Computed values

| Compound | Space group | Case | Method | Mean density of states in a window of roughly ±0.2 eV centred on EF [states/eV per atom] |
|---|---|---|---|---|
| SnP3 | R-3m | pressure: 2 GPa | revTPSS | 0.224 |